- Zr5CoPb3 (P6_3/mcm): DFT (r2SCAN) bare plasma frequency ωpl 2.75 eV, root-mean-square Fermi velocity 2.78 ×10⁵ m/s, ρ0 × λ 20.2 ×10⁻¹⁶ Ω m², smallest intraband plasma frequency 1.59 eV, largest intraband plasma frequency 4.20 eV, ρλ along the most favorable axis 9.35 ×10⁻¹⁶ Ω m²
- Mg4PdSb (C2/c): DFT (r2SCAN) bare plasma frequency ωpl 3.37 eV, root-mean-square Fermi velocity 5.85 ×10⁵ m/s, ρ0 × λ 27.7 ×10⁻¹⁶ Ω m², smallest intraband plasma frequency 2.90 eV, largest intraband plasma frequency 4.12 eV, ρλ along the most favorable axis 20.9 ×10⁻¹⁶ Ω m²
- ZrWIr6 (P-6m2): DFT (r2SCAN) bare plasma frequency ωpl 4.91 eV, root-mean-square Fermi velocity 5.98 ×10⁵ m/s, ρ0 × λ 12.8 ×10⁻¹⁶ Ω m², smallest intraband plasma frequency 4.66 eV, largest intraband plasma frequency 5.38 eV, ρλ along the most favorable axis 10.1 ×10⁻¹⁶ Ω m²
- Nb5Rh4Cu (P4/mmm): DFT (r2SCAN) bare plasma frequency ωpl 5.94 eV, root-mean-square Fermi velocity 4.93 ×10⁵ m/s, ρ0 × λ 7.43 ×10⁻¹⁶ Ω m², smallest intraband plasma frequency 4.68 eV, largest intraband plasma frequency 6.48 eV, ρλ along the most favorable axis 6.25 ×10⁻¹⁶ Ω m²
- HfZr2CoRh2Al3 (Amm2): DFT (r2SCAN) bare plasma frequency ωpl 2.66 eV, root-mean-square Fermi velocity 3.04 ×10⁵ m/s, ρ0 × λ 24.4 ×10⁻¹⁶ Ω m², smallest intraband plasma frequency 1.97 eV, largest intraband plasma frequency 3.49 eV, ρλ along the most favorable axis 17.2 ×10⁻¹⁶ Ω m²
- LaWGe3 (P6_3/mmc): DFT (r2SCAN) bare plasma frequency ωpl 3.00 eV, root-mean-square Fermi velocity 5.17 ×10⁵ m/s, ρ0 × λ 29.0 ×10⁻¹⁶ Ω m², smallest intraband plasma frequency 2.00 eV, largest intraband plasma frequency 4.35 eV, ρλ along the most favorable axis 14.0 ×10⁻¹⁶ Ω m²
- MgNiIn5 (P4/mmm): DFT (r2SCAN) bare plasma frequency ωpl 6.94 eV, root-mean-square Fermi velocity 9.51 ×10⁵ m/s, ρ0 × λ 10.4 ×10⁻¹⁶ Ω m², smallest intraband plasma frequency 6.83 eV, largest intraband plasma frequency 6.99 eV, ρλ along the most favorable axis 10.2 ×10⁻¹⁶ Ω m²
- Ca3PtN (Pnma): DFT (r2SCAN) bare plasma frequency ωpl 2.82 eV, root-mean-square Fermi velocity 3.44 ×10⁵ m/s, ρ0 × λ 23.6 ×10⁻¹⁶ Ω m², smallest intraband plasma frequency 2.77 eV, largest intraband plasma frequency 2.91 eV, ρλ along the most favorable axis 21.3 ×10⁻¹⁶ Ω m²
- Y8GaSe4S3 (R-3m): DFT (r2SCAN) bare plasma frequency ωpl 3.06 eV, root-mean-square Fermi velocity 5.38 ×10⁵ m/s, ρ0 × λ 30.4 ×10⁻¹⁶ Ω m², smallest intraband plasma frequency 2.39 eV, largest intraband plasma frequency 3.34 eV, ρλ along the most favorable axis 26.0 ×10⁻¹⁶ Ω m²
- Mg6ScS8 (Fm-3m): DFT (r2SCAN) bare plasma frequency ωpl 1.92 eV, root-mean-square Fermi velocity 2.40 ×10⁵ m/s, ρ0 × λ 34.0 ×10⁻¹⁶ Ω m²
- Pt6AgZn (P4/mmm): DFT (r2SCAN) bare plasma frequency ωpl 5.94 eV, root-mean-square Fermi velocity 5.11 ×10⁵ m/s, ρ0 × λ 7.96 ×10⁻¹⁶ Ω m², smallest intraband plasma frequency 5.86 eV, largest intraband plasma frequency 6.09 eV, ρλ along the most favorable axis 7.81 ×10⁻¹⁶ Ω m²
- BaRuGe (P4/nmm): r2SCAN+rVV10 bare plasma frequency ωpl 1.25 eV, root-mean-square Fermi velocity 1.88 ×10⁵ m/s, ρ0 × λ 66.9 ×10⁻¹⁶ Ω m², smallest intraband plasma frequency 1.03 eV, largest intraband plasma frequency 1.35 eV, ρλ along the most favorable axis 62.1 ×10⁻¹⁶ Ω m²
- Ba2Pt2Al (C2/c): DFT (r2SCAN) bare plasma frequency ωpl 2.10 eV, root-mean-square Fermi velocity 4.31 ×10⁵ m/s, ρ0 × λ 51.6 ×10⁻¹⁶ Ω m², smallest intraband plasma frequency 1.76 eV, largest intraband plasma frequency 2.55 eV, ρλ along the most favorable axis 36.8 ×10⁻¹⁶ Ω m²
- Pd5Cu4Au4 (I4/m): DFT (r2SCAN) bare plasma frequency ωpl 5.04 eV, root-mean-square Fermi velocity 6.34 ×10⁵ m/s, ρ0 × λ 13.5 ×10⁻¹⁶ Ω m², smallest intraband plasma frequency 4.80 eV, largest intraband plasma frequency 5.49 eV, ρλ along the most favorable axis 11.8 ×10⁻¹⁶ Ω m²
- Ba2Rh3PdBi4 (P-4m2): r2SCAN+rVV10 bare plasma frequency ωpl 3.69 eV, root-mean-square Fermi velocity 4.43 ×10⁵ m/s, ρ0 × λ 17.2 ×10⁻¹⁶ Ω m², smallest intraband plasma frequency 2.25 eV, largest intraband plasma frequency 4.23 eV, ρλ along the most favorable axis 13.2 ×10⁻¹⁶ Ω m²
- Fe5Co (P4/mmm): DFT (r2SCAN) bare plasma frequency ωpl 6.24 eV, root-mean-square Fermi velocity 5.66 ×10⁵ m/s, ρ0 × λ 9.11 ×10⁻¹⁶ Ω m², smallest intraband plasma frequency 6.09 eV, largest intraband plasma frequency 6.32 eV, ρλ along the most favorable axis 8.25 ×10⁻¹⁶ Ω m²
- RhIn2Sn (Cmcm): DFT (r2SCAN) bare plasma frequency ωpl 4.47 eV, root-mean-square Fermi velocity 7.04 ×10⁵ m/s, ρ0 × λ 18.2 ×10⁻¹⁶ Ω m², smallest intraband plasma frequency 4.15 eV, largest intraband plasma frequency 5.03 eV, ρλ along the most favorable axis 14.8 ×10⁻¹⁶ Ω m²
- YNbPt6 (P4/mmm): DFT (r2SCAN) bare plasma frequency ωpl 1.91 eV, root-mean-square Fermi velocity 3.69 ×10⁵ m/s, ρ0 × λ 62.6 ×10⁻¹⁶ Ω m², smallest intraband plasma frequency 1.73 eV, largest intraband plasma frequency 1.99 eV, ρλ along the most favorable axis 54.8 ×10⁻¹⁶ Ω m²
- silver tin diselenide (P4/mmm): DFT (r2SCAN) bare plasma frequency ωpl 5.05 eV, root-mean-square Fermi velocity 6.79 ×10⁵ m/s, ρ0 × λ 13.5 ×10⁻¹⁶ Ω m², smallest intraband plasma frequency 4.50 eV, largest intraband plasma frequency 6.00 eV, ρλ along the most favorable axis 10.2 ×10⁻¹⁶ Ω m²
- Cu8Zn2Ga (Immm): DFT (r2SCAN) bare plasma frequency ωpl 7.67 eV, root-mean-square Fermi velocity 9.58 ×10⁵ m/s, ρ0 × λ 8.32 ×10⁻¹⁶ Ω m², smallest intraband plasma frequency 7.40 eV, largest intraband plasma frequency 7.89 eV, ρλ along the most favorable axis 7.99 ×10⁻¹⁶ Ω m²
- Y4Pt3Sn (Pmm2): DFT (r2SCAN) bare plasma frequency ωpl 3.50 eV, root-mean-square Fermi velocity 3.92 ×10⁵ m/s, ρ0 × λ 17.3 ×10⁻¹⁶ Ω m², smallest intraband plasma frequency 1.78 eV, largest intraband plasma frequency 4.50 eV, ρλ along the most favorable axis 10.2 ×10⁻¹⁶ Ω m²
- ZrTaRu2 (Fm-3m): DFT (r2SCAN) bare plasma frequency ωpl 5.17 eV, root-mean-square Fermi velocity 4.63 ×10⁵ m/s, ρ0 × λ 9.61 ×10⁻¹⁶ Ω m², spin polarization P of the electric current 9 %
- La2Ir4AuGe3 (P-4m2): DFT (r2SCAN) bare plasma frequency ωpl 3.24 eV, root-mean-square Fermi velocity 4.02 ×10⁵ m/s, ρ0 × λ 20.2 ×10⁻¹⁶ Ω m², smallest intraband plasma frequency 1.81 eV, largest intraband plasma frequency 3.76 eV, ρλ along the most favorable axis 15.3 ×10⁻¹⁶ Ω m²
- SrRh2Sb (R-3m): DFT (r2SCAN) bare plasma frequency ωpl 3.36 eV, root-mean-square Fermi velocity 4.30 ×10⁵ m/s, ρ0 × λ 20.7 ×10⁻¹⁶ Ω m², smallest intraband plasma frequency 0.92 eV, largest intraband plasma frequency 4.06 eV, ρλ along the most favorable axis 14.4 ×10⁻¹⁶ Ω m²